an extra V atom in amorphous Ru70Ta30 (relaxed from the largest voids, mean over sites) was studied in PBEsol on r2SCAN geometries (remark: not checked against measurements; a learned potential made the glass; some hops end in hardly any well), where its solution energy at the transition state of the lowest-barrier hop (bulk V reference) equals 1.19 eV.
an Sn atom dissolved interstitially in amorphous Ni55W45 (relaxed from the largest voids, mean over sites) was studied in PBEsol on r2SCAN geometries (remark: not checked against measurements; a learned potential made the glass; other atoms move most in some hops), where its solution energy at the transition state of the lowest-barrier hop (bulk Sn reference) equals 2.59 eV.